r2SCAN+U run on tetragonal Li2FeF4 in I4/mmm finished: enthalpy of formation = -2.8 eV/atom